Simulation summary

With AM05, we obtain for Cu2LaBaO6 [P4/mmm, tetragonal] (remark: doubtful: it includes the strain energy of another functional's geometry) a formation energy from the elements of -1.71 eV atom⁻¹.
With PBE, we obtain for TaTiHfN3 [P3m1, trigonal] a formation energy from the elements of -1.45 eV atom⁻¹.
With PBEsol, we obtain for VTaN2 [Imm2, orthorhombic] a formation energy from the elements of -1.56 eV atom⁻¹.
Calculations on InCuPd2 [P-6m2, hexagonal] with PET-MAD-S 1.6 (machine-learned potential) yield a formation energy from the elements of -0.10 eV atom⁻¹.
Calculations on MoPtS2Te2 [P-6m2, hexagonal] with PBE+D3(BJ) yield a formation energy from the elements of -0.08 eV atom⁻¹.
Calculations on ordered In0.5Al1.5O3 [Cm, monoclinic] with PBE+D3(BJ) yield a formation energy from the elements of -2.61 eV atom⁻¹.
With PBE, we obtain for LiTaO3 (lithium metatantalate) [Cmcm, orthorhombic] a formation energy from the elements of -2.58 eV atom⁻¹. Experiment gives LiTaO3 (hexagonal, R3c) a formation enthalpy of -1419.2 kJ/mol (298 K).
With r2SCAN, we obtain for tetragonal barium metatitanate [P4mm, tetragonal] a formation energy from the elements of -3.41 eV atom⁻¹. In the lab, it shows a formation enthalpy of -3.414 eV/atom (298 K).
Calculations on Fe2ScY4Mg [R-3m, rhombohedral] with SevenNet-l3i5 (machine-learned potential) yield a formation energy from the elements of 0.21 eV atom⁻¹.
Calculations on ZrSc2BaO6 [P4/mmm, tetragonal] with SevenNet-0+D3(BJ) (machine-learned potential) yield a formation energy from the elements of -3.02 eV atom⁻¹.
Calculations on SnZnO2 [P4mm, tetragonal] with PBE+D3(BJ) yield a formation energy from the elements of -1.13 eV atom⁻¹.
Calculations on ordered Co2Hf0.5Zr0.5Si2 [C2/m, monoclinic] with PBEsol yield a formation energy from the elements of -0.85 eV atom⁻¹.